vdW-DF2 gives atomic F/Ag(111), clean surface (adsorbate density 0.87 nm^-2) a shortest bond from adsorbate F to surface Ag of 2.36 angstrom.